Relaxed structures from a DFT study of Al on C's site next to O on C's site in C (Fd-3m)

They can include metastable forms, forms that only their symmetry keeps from distorting, and reference structures, such as a clean host or a free molecule. Many lattices were held, and may come from another functional. Learned potentials proposed many of the starting structures, and made any amorphous part.

A supercell with the defect (1 Al, 94 C and 1 O atoms, charge -2, net moment 1 μB), relaxed in r2SCAN:
96
Lattice="-7.1196 3.5598 3.5598 -7.1196 -5.3397 1.7799 0 1.7799 8.8994" pbc="T T T"
C -4.01 -2.233 1.33
C -2.222 -0.454 1.319
C -4.93 -3.168 2.177
C -3.104 -1.331 2.207
C -4.865 0.434 2.236
C -1.359 0.424 2.22
C -5.891 -2.374 3.009
C -7.611 -4.038 3.104
C -7.522 -0.45 3.146
C -3.921 -0.411 3.077
C -5.761 1.318 3.128
C -2.212 1.347 3.116
C -6.739 -3.173 3.968
C -10.237 -3.118 3.99
C -8.455 -1.335 3.999
C -6.65 0.44 4.041
C -3.086 0.464 4.007
C -8.446 2.234 4.009
C -4.89 2.214 4.005
Al -4.788 -1.658 4.243
C -11.122 -2.245 4.871
C -7.572 -2.222 4.889
C -9.343 -0.451 4.882
C -2.133 -0.352 4.937
C -7.555 1.339 4.886
C -3.998 1.337 4.901
C -5.79 3.104 4.89
C -5.844 -0.373 5.021
C -8.447 -3.106 5.781
C -10.245 -1.371 5.751
C -13.806 -1.349 5.774
C -6.71 -1.308 5.824
C -8.441 0.448 5.766
C -4.896 0.472 5.828
C -1.277 0.504 5.8
C -6.68 2.219 5.79
C -3.118 2.23 5.788
C -11.137 -0.488 6.629
C -9.337 1.311 6.641
C -7.541 -3.981 6.68
C -9.345 -2.231 6.669
C -5.817 -2.235 6.675
C -7.588 -0.446 6.695
C -3.966 -0.388 6.725
C -5.776 1.357 6.702
C -2.21 1.36 6.689
C -7.59 3.089 6.679
C -10.123 0.276 7.365
C -6.676 -3.097 7.582
C -12.039 -1.349 7.557
C -8.46 -1.346 7.578
C -4.884 -1.333 7.552
C -6.68 0.449 7.575
C -3.102 0.481 7.603
C -8.464 2.218 7.578
C -4.901 2.24 7.58
C -6.714 3.967 7.558
C -11.136 -2.216 8.449
C -9.359 -0.452 8.424
C -5.782 -0.447 8.448
C -7.57 -2.228 8.46
C -12.977 -0.492 8.456
C -7.563 1.339 8.463
C -4.001 1.354 8.472
C -5.787 3.117 8.459
O -10.581 1.561 8.694
C -10.263 -1.307 9.322
C -6.683 -1.339 9.333
C -12.209 0.369 9.35
C -4.895 0.442 9.349
C -8.468 0.464 9.338
C -3.124 2.237 9.346
C -8.462 -3.099 9.354
C -6.663 2.223 9.359
C -10.031 2.403 9.495
C -5.786 -2.259 10.195
C -9.365 -2.208 10.226
C -11.168 -0.403 10.179
C -7.585 -0.438 10.212
C -5.772 1.321 10.249
C -4.009 3.122 10.224
C -9.257 1.393 10.312
C -7.525 3.129 10.255
C -12.009 -1.323 11.111
C -8.479 -1.335 11.109
C -6.682 0.414 11.119
C -10.24 0.479 11.099
C -6.649 4.003 11.132
C -8.39 2.234 11.183
C -12.891 -0.446 12.004
C -9.354 -0.437 11.994
C -11.121 1.341 12.001
C -9.322 3.126 12.036
C -7.558 4.891 12.01
C -12.015 0.428 12.88
C -10.235 2.226 12.903

A supercell with the defect (1 Al, 94 C and 1 O atoms, charge -2, net moment 1 μB), relaxed in HSE06:
96
Lattice="-7.1196 3.5598 3.5598 -7.1196 -5.3397 1.7799 0 1.7799 8.8994" pbc="T T T"
C -4.01 -2.234 1.331
C -2.222 -0.454 1.319
C -4.928 -3.169 2.177
C -3.102 -1.331 2.206
C -4.866 0.436 2.234
C -1.359 0.424 2.22
C -5.892 -2.377 3.008
C -7.611 -4.038 3.104
C -7.522 -0.451 3.146
C -3.919 -0.408 3.074
C -5.761 1.318 3.127
C -2.211 1.348 3.116
C -6.739 -3.174 3.97
C -10.236 -3.118 3.99
C -8.454 -1.335 3.999
C -6.651 0.442 4.04
C -3.085 0.465 4.008
C -8.445 2.234 4.008
C -4.89 2.215 4.005
Al -4.788 -1.657 4.245
C -11.122 -2.245 4.871
C -7.571 -2.222 4.89
C -9.343 -0.451 4.882
C -2.132 -0.351 4.936
C -7.555 1.34 4.886
C -3.998 1.337 4.902
C -5.79 3.104 4.89
C -5.848 -0.37 5.025
C -8.446 -3.106 5.782
C -10.244 -1.371 5.751
C -13.805 -1.349 5.775
C -6.711 -1.309 5.826
C -8.441 0.448 5.766
C -4.896 0.474 5.829
C -1.276 0.504 5.801
C -6.68 2.22 5.79
C -3.118 2.23 5.788
C -11.138 -0.489 6.628
C -9.335 1.313 6.639
C -7.541 -3.981 6.68
C -9.345 -2.231 6.669
C -5.819 -2.234 6.678
C -7.589 -0.446 6.696
C -3.968 -0.39 6.724
C -5.777 1.357 6.702
C -2.211 1.359 6.688
C -7.59 3.089 6.678
C -10.12 0.275 7.364
C -6.677 -3.097 7.583
C -12.039 -1.348 7.558
C -8.46 -1.347 7.579
C -4.886 -1.333 7.553
C -6.68 0.449 7.575
C -3.102 0.479 7.602
C -8.464 2.219 7.578
C -4.901 2.24 7.58
C -6.714 3.967 7.558
C -11.136 -2.217 8.45
C -9.357 -0.453 8.426
C -5.783 -0.446 8.449
C -7.57 -2.228 8.461
C -12.978 -0.493 8.455
C -7.563 1.339 8.463
C -4.001 1.353 8.472
C -5.787 3.118 8.459
O -10.569 1.559 8.685
C -10.263 -1.308 9.323
C -6.683 -1.339 9.334
C -4.895 0.442 9.348
C -8.468 0.464 9.338
C -3.123 2.236 9.346
C -8.462 -3.1 9.355
C -12.21 0.37 9.352
C -6.663 2.223 9.359
C -10.031 2.401 9.493
C -5.786 -2.259 10.195
C -9.365 -2.208 10.226
C -11.168 -0.403 10.18
C -7.585 -0.439 10.213
C -5.773 1.322 10.25
C -4.01 3.123 10.223
C -9.259 1.392 10.311
C -7.526 3.129 10.254
C -12.009 -1.323 11.111
C -8.479 -1.335 11.11
C -6.683 0.415 11.118
C -10.24 0.478 11.099
C -6.649 4.004 11.132
C -8.391 2.234 11.182
C -12.892 -0.447 12.004
C -9.354 -0.436 11.995
C -11.121 1.34 12.002
C -9.323 3.126 12.035
C -7.559 4.891 12.01
C -12.014 0.428 12.88
C -10.235 2.225 12.902

A supercell with the defect (1 Al, 94 C and 1 O atoms, charge -2, net moment 1 μB), relaxed in PBEsol:
96
Lattice="-7.1196 3.5598 3.5598 -7.1196 -5.3397 1.7799 0 1.7799 8.8994" pbc="T T T"
C -4.009 -2.232 1.325
C -2.213 -0.451 1.311
C -4.931 -3.173 2.163
C -3.094 -1.326 2.192
C -4.865 0.435 2.23
C -1.355 0.425 2.218
C -5.896 -2.377 2.993
C -7.604 -4.038 3.103
C -7.515 -0.452 3.148
C -3.899 -0.394 3.054
C -5.759 1.315 3.125
C -2.206 1.349 3.116
C -6.73 -3.168 3.967
C -10.234 -3.121 3.989
C -8.448 -1.336 4
C -6.64 0.434 4.041
C -3.083 0.466 4.004
C -8.438 2.234 4.007
C -4.889 2.212 4.002
Al -4.725 -1.661 4.168
C -11.12 -2.25 4.865
C -7.563 -2.223 4.889
C -9.341 -0.453 4.882
C -2.153 -0.372 4.932
C -7.551 1.335 4.887
C -3.996 1.337 4.9
C -5.79 3.101 4.886
C -5.823 -0.389 5.01
C -10.246 -1.376 5.741
C -8.443 -3.104 5.78
C -13.803 -1.349 5.77
C -6.698 -1.314 5.816
C -8.443 0.447 5.768
C -4.89 0.471 5.827
C -1.285 0.492 5.8
C -6.68 2.217 5.789
C -3.115 2.231 5.785
C -2.923 -1.139 5.982
C -11.134 -0.496 6.607
C -9.352 1.308 6.639
C -7.545 -3.986 6.677
C -9.346 -2.227 6.665
C -5.807 -2.232 6.677
C -7.587 -0.445 6.691
C -3.96 -0.362 6.75
C -5.777 1.356 6.698
C -2.209 1.362 6.688
C -7.593 3.088 6.676
C -10.192 0.316 7.367
C -12.034 -1.351 7.545
C -6.678 -3.099 7.578
C -8.473 -1.332 7.574
C -4.879 -1.326 7.557
C -6.681 0.449 7.571
C -3.098 0.496 7.617
C -8.476 2.213 7.576
C -4.9 2.24 7.577
C -6.713 3.967 7.557
C -11.134 -2.216 8.446
C -12.961 -0.49 8.445
C -9.387 -0.427 8.416
C -5.783 -0.444 8.447
C -7.576 -2.22 8.453
C -7.568 1.338 8.46
C -3.999 1.362 8.477
C -5.787 3.114 8.457
O -10.715 1.54 8.874
C -10.262 -1.307 9.322
C -6.687 -1.336 9.327
C -4.895 0.444 9.346
C -8.481 0.471 9.334
C -3.12 2.241 9.346
C -8.458 -3.097 9.35
C -12.206 0.321 9.401
C -6.666 2.222 9.355
C -5.789 -2.26 10.185
C -9.361 -2.206 10.222
C -11.16 -0.425 10.202
C -7.591 -0.436 10.206
C -5.773 1.322 10.246
C -4.006 3.12 10.225
C -9.249 1.397 10.323
C -7.526 3.127 10.253
C -12.009 -1.334 11.119
C -8.475 -1.334 11.108
C -6.684 0.416 11.112
C -10.234 0.476 11.108
C -6.648 4.003 11.13
C -8.382 2.237 11.19
C -12.892 -0.449 12.002
C -9.348 -0.438 11.998
C -11.117 1.341 12.004
C -9.317 3.13 12.04
C -7.555 4.891 12.005
C -12.014 0.426 12.876
C -10.23 2.226 12.902

A supercell with the defect (1 Al, 94 C and 1 O atoms, charge -2, net moment 1 μB), relaxed in RPBE:
96
Lattice="-7.1196 3.5598 3.5598 -7.1196 -5.3397 1.7799 0 1.7799 8.8994" pbc="T T T"
C -4.009 -2.232 1.325
C -2.213 -0.451 1.312
C -4.931 -3.173 2.163
C -3.094 -1.326 2.192
C -4.865 0.434 2.231
C -1.355 0.426 2.218
C -5.894 -2.375 2.995
C -7.604 -4.038 3.103
C -7.515 -0.452 3.148
C -3.902 -0.396 3.056
C -5.759 1.315 3.125
C -2.206 1.349 3.116
C -6.729 -3.167 3.968
C -10.234 -3.121 3.989
C -8.448 -1.336 4
C -6.639 0.433 4.041
C -3.083 0.465 4.004
C -8.437 2.234 4.007
C -4.889 2.212 4.002
Al -4.723 -1.662 4.166
C -11.12 -2.25 4.865
C -7.562 -2.223 4.889
C -9.34 -0.453 4.882
C -2.154 -0.372 4.932
C -7.55 1.335 4.887
C -3.996 1.336 4.9
C -5.789 3.102 4.886
C -5.82 -0.393 5.007
C -10.246 -1.376 5.741
C -8.443 -3.104 5.78
C -13.803 -1.349 5.77
C -6.697 -1.314 5.815
C -8.443 0.447 5.768
C -4.89 0.47 5.826
C -1.285 0.492 5.8
C -6.68 2.217 5.788
C -3.115 2.231 5.785
C -2.923 -1.137 5.983
C -11.134 -0.496 6.606
C -9.353 1.308 6.639
C -7.545 -3.986 6.677
C -9.346 -2.227 6.665
C -5.807 -2.232 6.676
C -7.586 -0.445 6.69
C -5.777 1.355 6.698
C -2.209 1.362 6.688
C -7.593 3.088 6.676
C -3.96 -0.361 6.751
C -10.196 0.318 7.368
C -12.033 -1.351 7.545
C -6.678 -3.099 7.578
C -8.473 -1.332 7.573
C -4.88 -1.326 7.558
C -6.681 0.449 7.57
C -3.098 0.497 7.618
C -8.476 2.213 7.576
C -4.899 2.24 7.577
C -6.712 3.967 7.557
C -11.134 -2.216 8.446
C -12.96 -0.49 8.444
C -9.388 -0.427 8.416
C -5.783 -0.444 8.447
C -7.576 -2.219 8.453
C -7.569 1.338 8.46
C -3.999 1.362 8.477
C -5.787 3.114 8.457
O -10.72 1.542 8.877
C -10.262 -1.307 9.322
C -6.687 -1.336 9.327
C -4.895 0.444 9.346
C -8.481 0.47 9.334
C -3.119 2.241 9.346
C -8.458 -3.097 9.35
C -12.205 0.321 9.401
C -6.666 2.221 9.355
C -5.789 -2.259 10.186
C -9.361 -2.206 10.222
C -11.16 -0.426 10.203
C -7.591 -0.436 10.206
C -5.773 1.322 10.246
C -4.006 3.119 10.225
C -9.249 1.397 10.323
C -7.526 3.127 10.253
C -12.009 -1.334 11.119
C -8.475 -1.334 11.108
C -6.684 0.416 11.112
C -10.234 0.475 11.108
C -6.648 4.003 11.13
C -8.382 2.236 11.19
C -12.892 -0.449 12.003
C -9.348 -0.438 11.998
C -11.117 1.341 12.004
C -9.318 3.13 12.04
C -7.555 4.891 12.005
C -12.014 0.426 12.876
C -10.23 2.226 12.902
